Simulation summary

Compound	Case	Method	Remark	Result
a-SiO2 between two TiN(001) contacts (1.7 extra O/nm²)	Si atom (bonded to 1 H at 1.58 Å, 4 O at 1.71 to 1.89 Å and 1 N at 1.94 Å; bonded to the added H; 2.1 Å into the amorphous SiO2 from the electrode's outer plane) at interstitial H (2.0 Å into the amorphous SiO2 from the electrode's outer plane) in a stack	r2SCAN ΔSCF	atoms' shifts narrowly missed their lab check; one small model of the interface; the frozen core made Si's shifts 12% too large in test molecules	ΔE_B(Si 2p) relative to the same atom in the defect-free system -0.25 eV
stack of α-In2Se3-type In2S3 (fourfold side down), α-In2Se3-type In2S3 (fourfold side up) and α-In2Se3-type In2S3 (fourfold side down) (bottom to top) in AbBcA BaCcB CaAbC stacking	site order: bottom to top, uppercase = anion	LDA	not checked against measurements	calculated band gap 0.73 eV
single Cd adatom on a free-standing pristine 1H-WS2 monolayer	adatom at its adsorption site, supercell with 81 sheet atoms	HSE06+rVV10 on r2SCAN+rVV10 geometries	-	HOMO energy referenced to vacuum at the atom-bearing face -5.71 eV; LUMO level, with the atom-side vacuum level as zero -3.83 eV
GaN(0001), with OH on three in four of the top Ga atoms and H2O on the rest, after adsorbing 1.0 HF per nm²	1.05 nm² cell	HSE06//r2SCAN+rVV10	the polar slab has an unscreened field; the starting surface has a lower form	highest occupied state of the slab's upper half relative to the vacuum level -7.25 eV; E_LUMO − E_vac for the upper half of the slab -3.04 eV